W (wolfram) (Im-3m), random distribution of Re on the W sublattice, 6.0 defects per 100 lattice sites by DFT-PBEsol -> N(EF) 0.56 states/(eV atom)